First-principles data

According to rev-vdW-DF2, the loss of one F atom from adsorbed RuF₂ to the Al/Ru-terminated RuAl(110) surface, leaving RuF* and F* has a transition-state Ru–F bond length for the bond being broken of 2.77 Å, a TS imaginary mode frequency with a frozen slab (absolute value) of 182 cm-1, a Bader charge on the adsorbate in the transition state (net) of -1.56 e and a ΔZPE‡ (forward) of -0.04 eV.